Computed values

According to mBEEF, a lead substitutional on sodium (site 1 of 2) in Na₂LiIrCl₆ (space group R3) (1 of 8 replaced) has a cell spin magnetic moment of 0.997 μB and a largest atomic spin magnetic moment of 0.195 μB.

At the TASK level, a manganese substitutional on zinc (site 1 of 2) in monoclinic ZnAs₂ (1 of 8 replaced) shows a cell spin magnetic moment of 5.003 μB and a largest atomic spin magnetic moment of 4.373 μB.

At the PBEsol level, a neutral Zr vacancy in HfZrN2O (space group I4mm) (25-atom cell) (remark: doubtful: the moment doesn't fit the electron count, so bands are partly filled on this k-mesh) shows a cell spin magnetic moment of 2.938 μB and a largest atomic spin magnetic moment of 0.371 μB.

At the HSE12 level, a neutral missing selenium atom in a sheet of ScSeCl (36-atom supercell) (remark: doubtful) shows a cell spin magnetic moment of 2 μB.

According to PBEsol+D3, an antimony substitutional on magnesium in SrMg₂H₆ (space group P4/mmm) (1 of 8 replaced) has a cell spin magnetic moment of 1 μB and a largest atomic spin magnetic moment of 0.357 μB.

At the PBEsol+U level, a tin substitutional on vanadium in Sc₂VAlO₆ (space group R3) (1 of 4 replaced) shows a cell spin magnetic moment of 7 μB and a largest atomic spin magnetic moment of 2.087 μB.

According to r2SCAN+D3(BJ), In substituting for Ge (4-fold site) in titanite-type CaGe2O5 (space group C2/c) (1 in 8) has a cell spin magnetic moment of 1 μB and a largest atomic spin magnetic moment of 0.253 μB.

According to r2SCAN+rVV10, a neutral missing chlorine atom (4-fold site) in Tl₃CoCl₅ (space group I4/mcm) (36-atom supercell) has a cell spin magnetic moment of 11 μB and a largest atomic spin magnetic moment of 2.400 μB.

At the r2SCAN level, a boron substitutional on silicon in langasite Ba₃Fe₃Si₂NbO₁₄ (1 of 4 replaced) (remark: not the ground state) shows a cell spin magnetic moment of 29 μB and a largest atomic spin magnetic moment of 3.858 μB.

According to r2SCAN, a neutral missing chromium atom in Zn₂Cr₃GaSe₈ (space group R3̄m) (28-atom supercell) (remark: not the ground state; doubtful: the moment doesn't fit the electron count, so bands are partly filled on this k-mesh) has a cell spin magnetic moment of 12.3 μB and a largest atomic spin magnetic moment of 3.033 μB.

At the TASK level, a platinum substitutional on tantalum in double perovskite Sr₂AlTaO₆ (1 of 4 replaced) shows a cell spin magnetic moment of 0.994 μB and a largest atomic spin magnetic moment of 0.358 μB.

At the GAM level, a tantalum substitutional on titanium in Ruddlesden-Popper Sr₂TiO₄ (space group I4/mmm) (1 of 9 replaced) (remark: doubtful) shows a cell spin magnetic moment of 0.106 μB and a largest atomic spin magnetic moment of 0.013 μB.

According to revPBE0, a carbon substitutional on nitrogen (site 1 of 3) in InGa₅N₃As₃ (space group P3m1) (1 of 12 replaced) (remark: doubtful) has a cell spin magnetic moment of 0.500 μB and a largest atomic spin magnetic moment of 0.071 μB.

At the PBEsol level, a nickel substitutional on copper in Cu₂HgSnS₄ (space group I4̄2m) (1 of 8 replaced) (remark: doubtful: the moment doesn't fit the electron count, so bands are partly filled on this k-mesh) shows a cell spin magnetic moment of 0.849 μB and a largest atomic spin magnetic moment of 0.517 μB.

At the r2SCAN+D3(BJ)-ATM level, a neutral missing radium atom in RaB₂SnO₆ (space group R3̄) (40-atom supercell) shows a cell spin magnetic moment of 2 μB and a largest atomic spin magnetic moment of 0.130 μB.

At the r2SCAN+D4 level, a silver substitutional on magnesium in K₂MgC₂O₆ (space group R3̄m) (1 of 4 replaced) (remark: doubtful: the moment doesn't fit the electron count, so bands are partly filled on this k-mesh) shows a cell spin magnetic moment of 0.778 μB and a largest atomic spin magnetic moment of 0.369 μB.